HSE12s predicts that a (100)-oriented surface of tetragonal YIr2GaSi (P4/nmm) (6.1 Å thick layer) has a theoretical band gap Eg of 0.00 eV.
mBEEF predicts that orthorhombic MoAu2 (Cmcm) has a mean density of states in a window of roughly ±0.4 eV centred on EF of 0.797 states/eV per atom.
BEEF-vdW predicts that monoclinic Fe2RuCo5Ni2 (Cm) has a magnetic moment per atom of 1.38 Bohr magnetons per atom.
HSE predicts that the (100) surface of BaAuZn2Si (I4mm) (6.6 Å film) has a WF of 3.48 eV.
rMS-RPBEl gives TaW3 (Immm) (remark: doubtful: it includes the strain energy of another functional's geometry) an enthalpy of formation of -0.09 eV/atom.
GGA-PBEsol predicts that a neutral Au antisite on the Cu site in trigonal Mg3Y3AuCu2 (P31m) (supercell of 27 atoms) has a mean density of states in a window of roughly ±0.4 eV centred on EF of 0.840 states/eV per atom.
GGA-PBEsol predicts that RbSnCl3 (Amm2) (remark: without LO-TO splitting) has a highest phonon wavenumber at q = 0 (without LO–TO splitting) of 89 cm⁻¹.
r2SCAN+D4 gives the (11-20) surface of Cd2ZnSSe2 (P3m1) (8.3 Å film) an IP of 6.10 eV.
optB88-vdW gives tetragonal Nb5Te4 (I4/m) a mean density of states in a window of roughly ±0.4 eV centred on EF of 0.670 states/eV per atom.
HSE gives a (010)-oriented surface of monoclinic Ag2Cr2SnS6 (C2/m) (10.7 Å thick layer) (remark: doubtful: it includes the strain energy of another functional's geometry) an E_surf of 0.54 J m-2.
vdW-DF-C09 gives monoclinic Mg3Y2Co2 (P2/m) a mean density of states in a window of roughly ±0.4 eV centred on EF of 0.876 states/eV per atom.
DFT-LDA gives Mg on the Si site (site 3 of 4) in rhombohedral ordered Si0.5Ge0.5 (R3) (1 of 24 replaced) (remark: doubtful: it includes the strain energy of another functional's geometry) a substitution energy E_sub of 1.63 eV.
HSE gives Te on the Sn site in tetragonal Sn6SiO8 (I-4m2) (1 of 12 replaced) a theoretical largest energy gap near the Fermi level of 1.401 eV and a theoretical occupied-unoccupied gap of 1.401 eV.
SevenNet-l3i5 (machine-learned potential) gives a (10-10)-oriented surface of hexagonal CaAu2In (P6_3/mmc) (8.1 Å thick layer) an E_surf of 0.68 J m-2.
AM05 predicts that monoclinic Au3InSbBi (P2_1/m) has a mean density of states in a window of roughly ±0.4 eV centred on EF of 0.418 states/eV per atom.
GGA-PBEsol gives a (110)-oriented surface of tetragonal Nb8Mo (I4/mmm) (13.8 Å thick layer) a theoretical band gap Eg of 0.00 eV.
r²SCAN predicts that orthorhombic ordered Zr0.75Ti0.25FeH (Fmm2) (remark: doubtful: the cells may be in different spin or electronic states, so their differences needn't come from the stated change) has a ρ of 6.733 g cm⁻³.
optB88-vdW gives a (100) film of SrSiAs2O8 (about 12 Å thick (on the ordered crystal's own axes), with S for the outermost O) a WF of 6.88 eV.
BEEF-vdW gives the (10-10) surface of Hf5In (P-62m) (18.8 Å film) a theoretical band gap Eg of 0.00 eV.
r²SCAN predicts that a (001)-oriented surface of monoclinic Ti5Nb2 (C2/c) (8.0 Å thick layer) has an average nearest-neighbor distance of 2.648 angstrom, a slab thickness between the outermost nuclei of 7.598 angstrom and a smallest interatomic separation of 2.551 angstrom.
r2SCAN+D4 gives the neutral Ag vacancy (site 2 of 2) in triclinic AgPS4 (P-1) (supercell of 36 atoms) a theoretical largest energy gap near the Fermi level of 0.822 eV and a theoretical occupied-unoccupied gap of 0.578 eV.
r2SCAN+rVV10 gives orthorhombic TiSnTe4 (Cmc2_1) a theoretical band gap Eg of 0.15 eV.
DFT-LDA predicts that a (100)-oriented surface of tetragonal YRh2Zn4 (P4_2/mnm) (14.7 Å thick layer) has a WF of 4.08 eV.
N12 gives Zn substituting for Ga in HfCuGaAl (Pmmm) (1 in 8) a mean density of states in a window of roughly ±0.4 eV centred on EF of 0.380 states/eV per atom.